ordered Mg₀.₅Hg₀.₅Te [I-42d], (110)-oriented surface by band alignment in G0W0 (on r2SCAN's bands) → IP (G0W0) 6.39 eV, E_vac − E_CBM (G0W0, most stable face) 4.47 eV
CdIn₂GeN₄ [Pmn2₁] by r2SCAN+rVV10 → ΔHf -0.2 eV/atom
MgZn3Ga2 [Immm] by r2SCAN+rVV10 → mass density 5.99 g/cm3, E_hull (compound itself excluded from the hull) 39 meV atom⁻¹, cohesive energy Ec 2.20 eV/atom, DOS at the Fermi level 0.25 per eV per atom
Nb₂Be₃Si [Fmmm], interstitial Br by r2SCAN meta-GGA → binding energy for single-Br insertion -5.63 eV, effective volume of one added bromine atom 24.0 Å3, change in total magnetization of the cell upon insertion of one Br atom 0.00 μB
Hf₆FeGa₂ [P-62m] by DFT (PBEsol) → elastic shear modulus 60 GPa, Young's modulus of elasticity 155 GPa
Sr₃Ga₄O₉ [P-1] by HSE06+D3 → cell volume per atom 15 Å3/atom
Bi₄SbSi₅O₁₈ [Pm] by HSE06 hybrid DFT → theoretical Eg (direct) 3.64 eV, mass density 5.59 g/cm3, E_hull (compound itself excluded from the hull) 76 meV atom⁻¹
inverse spinel magnesium aluminate [P4₁22] by the study of doping limits (r2SCAN, against HSE06's band edges) → p-type dopability limit above the valence band edge 2.42 eV, CBM energy minus n-type Fermi-level pinning energy 1.22 eV
SrAu₂Se₂ [I4₁/amd] by HSE06 hybrid DFT → theoretical Eg (direct) 2.56 eV, theoretical band gap including spin-orbit coupling 2.20 eV
Y₂Ni₂Bi [Cmmm] by r2SCAN meta-GGA → magnetization M 0.0 μ_B/atom
CdNiFe₄O₈ [R3m], (02-21)-oriented surface by r2SCAN+U (remark: may be polar) → surface energy σ 1.4 J/m²
Zn8GaSi7Sb16 [I-4], (105) surface by r2SCAN meta-GGA → surface energy σ 0.6 J/m²
AgCuCdSiTe₄ [I-4] by r2SCAN+rVV10 → mass density 5.84 g/cm3, E_hull (compound itself excluded from the hull) 11 meV atom⁻¹, cohesive energy Ec 3.11 eV/atom
Sr2CuN2 [I4/mmm], (110) surface by r2SCAN meta-GGA → surface energy σ 0.6 J/m²
Bi₂Sn₄Se₇ [C2/m] by r2SCAN+rVV10 → elastic shear modulus 20 GPa, Young's modulus of elasticity 51 GPa
TlLaZrO4 [P4/nmm] by r2SCAN+rVV10 → cell volume per atom 16 Å3/atom